DFT results

At the RPBE on r²SCAN geometries level, Bi impurity in Ag (Fm-3m, No. 225) (remark: the same calculation in r2SCAN missed its lab check on differences between solutes) shows an equilibrium activation enthalpy of vacancy-assisted diffusion, with its most stable site as the zero of energy of 0.98 eV.

At the RPBE on r²SCAN geometries level, Nb impurity in Re (P6_3/mmc, No. 194) (remark: the same calculation in r2SCAN missed its lab check on differences between solutes) shows an equilibrium activation enthalpy of vacancy-assisted diffusion, with its most stable site as the zero of energy of 4.41 eV.

At the PBEsol on r²SCAN geometries level, Mo impurity in Au (Fm-3m, No. 225) (remark: the same calculation in r2SCAN missed its lab check on differences between solutes) shows an equilibrium activation enthalpy of vacancy-assisted diffusion, with its most stable site as the zero of energy of 2.22 eV.

At the RPBE on r²SCAN geometries level, Ti impurity in Os (P6_3/mmc, No. 194) (remark: the same calculation in r2SCAN missed its lab check on differences between solutes) shows an equilibrium activation enthalpy of vacancy-assisted diffusion, with its most stable site as the zero of energy of 5.96 eV.

According to r²SCAN, Cu impurity in Al (Fm-3m, No. 225) (remark: this method missed its lab check on differences between solutes) has an equilibrium activation enthalpy of vacancy-assisted diffusion, with its most stable site as the zero of energy of 1.38 eV.

According to optB86b-vdW on r²SCAN geometries, Os impurity in Rh (Fm-3m, No. 225) (remark: the same calculation in r2SCAN missed its lab check on differences between solutes) has an equilibrium activation enthalpy of vacancy-assisted diffusion, with its most stable site as the zero of energy of 4.59 eV.

At the r²SCAN level, Na impurity in Hf (P6_3/mmc, No. 194) (remark: this method missed its lab check on differences between solutes) shows an equilibrium activation enthalpy of vacancy-assisted diffusion, with its most stable site as the zero of energy of 3.46 eV.

According to r²SCAN, dissolved Bi in Zr (P63/mmc) (remark: this method missed its lab check on differences between solutes) has an equilibrium activation enthalpy of vacancy-assisted diffusion, with its most stable site as the zero of energy of 2.76 eV.